Formula	System	Functional	Remark	Result
aqueous [RuO4(OH)]⁻	distorted trigonal bipyramidal, singlet	B3LYP-D4/C-PCM with no outer waters	-	oxygen–hydrogen bond length for the most positive hydrogen 0.969 Å; zero-point energy 64.3 kJ mol⁻¹; number of atoms directly bonded to the ruthenium atom 5
extra H atom at an interstitial site in a stack of amorphous HfO2 between Ti3AlC(001) electrodes	0.9 Å from the electrode's outer plane at interface 1, 7.2×10¹³ per cm²	DFT (r2SCAN)	one site in one model; not checked against measurements	defect formation energy, EF set by the metal electrode, μ from the total energy of the H2 molecule -0.38 eV
bond scission of adsorbed CH3NC(CH3)NC that gives CH2NC(CH3)NC* and H* on rhodium (111)	-	r²SCAN+rVV10//rev-vdW-DF2	the same calculation in rev-vdW-DF2 missed its lab check; the slab's lower magnetic state isn't used	barrier height from the adsorbed reactant to the transition state 0.49 eV
gas-phase formation of Y(SiH3)Cl2 and SiH3Cl from YCl3 and Si2H6 by silylation	-	ωB97X-D3(BJ)	-	distance between the Y and Cl atoms of the reacting bond in the first reactant 2.43 Å; Mayer bond order in reactant 1 of the Y–Cl bond involved in the reaction 1.02; q(Y) (Hirshfeld, reactant 1) 0.87 e; length of the Si-Si bond of the second reactant that undergoes reaction 2.33 Å; Si–Si Mayer BO (reacting bond of reactant 2) 0.95; partial atomic charge (Hirshfeld) on the reacting silicon of the second reactant 0.2 e
bare Cu(111)	tricarbonyl(trimethylenemethane)ruthenium adsorbed on a full inhibitor layer of methanesulfonic acid (bound by MeSO3H → CH3SO3* + ½ H2; 5.4 per nm²), 1.48 nm² cell	transition-state theory on r²SCAN+rVV10	not checked against measurements; the reference layer relaxed to a lower form; with estimated vibrations	base-10 logarithm of the rate constant for desorption of the intact molecule in s⁻¹ at 150 °C 12.9
non-crystalline In–Ga–Zn oxide with [In]:[Ga]:[Zn] = 2:1:2	O atom (neighbours Ga at 1.95 Å (which has 4 O), Zn at 2.08 Å (4 O), In at 2.12 Å (6 O), In at 2.27 Å (6 O); 2.77 Å from the defect) at an O vacancy holding two H (charge 0; as two H on metals; the missing O was bonded to 2 In, 1 Ga and 1 Zn; nearest metals Zn at 1.9 Å, In at 2.2 Å, Ga at 2.3 Å, In at 2.6 Å and Zn at 3.1 Å)	HSE06 ΔSCF on r²SCAN geometries	not checked against measurements; a learned potential made the glass; includes a lasting rearrangement of the glass	ΔBE(O 1s) relative to the O mean in the defect-free film 0.19 eV
gaseous MoOCl⁻	triplet, anion of: chlorooxomolybdenum	B2GP-PLYP-D3(BJ)//ωB97X-D3(BJ)	the singlet is spin-contaminated, so the true gap is probably about twice this; a ground state's spin is unsure	singlet–triplet splitting ΔEST (singlet minus triplet, no ZPE) 0.30 eV
bixbyite In2O3	Br_O, charge +1	DFT (r2SCAN)	such values missed their lab check, which had only other elements	initial-state In 3d BE shift vs. pristine bulk (one atom, 2.5 Å from defect center) 0.78 eV; initial-state EB(defective) − EB(pristine) for In 3d, averaged over 2 atoms 2.6 Å from the defect center 0.83 eV; initial-state In 3d BE shift vs. pristine bulk (one atom, 2.7 Å from defect center) 0.81 eV
aqueous [RuO(O2)(OH)3]⁻	trigonal bipyramidal, triplet, ligand bound by 1 O; ligand, in any protonation state: peroxide	ωB97M-V/SMD//B3LYP-D4 with no outer waters	a ligand is largely a radical, so the oxidation state is only formal	HOMO eigenvalue -8.829 eV; LUMO energy (may be a diffuse state) -0.733 eV; continuum solvation energy -247.4 kJ mol⁻¹; dipole moment relative to the centre of mass 2.78 D
amorphous In-Ga-Zn oxide (In:Ga:Zn = 1:3:2)	Zn atom (bonded to 4 O; 3.87 Å from the defect) at an O vacancy (charge 0; the missing O was bonded to 2 Ga and 1 Zn; nearest metals Ga at 1.6 Å, Ga at 1.7 Å, Zn at 1.8 Å, Ga at 3.7 Å and Zn at 3.9 Å)	HSE06 on r²SCAN geometries	such values missed their lab check; a learned potential made the glass	C_Q (e²qQ/h) of ⁶⁷Zn 26.5 MHz
hydroxylated α-Al2O3(0001) surface with 15.3 bridging OH groups per nm²	N atom (bonded to 2 C and Zr) of intact adsorbed Zr(NMe2)4, coverage 0.73 per nm²	HSE06 ΔSCF on r²SCAN+rVV10 geometries	its lab check passed, but had no case like this	N 1s binding energy (referenced to the vacuum level of the adsorbate-free surface, calibrated to one measured line) 401.50 eV
gas-phase reaction SnMe(OH)3 → SnMe(OH)2 + OH	-	ωB97M(2)//PBE0-D3(BJ)	not checked against measurements	BDE_298 392.0 kJ mol⁻¹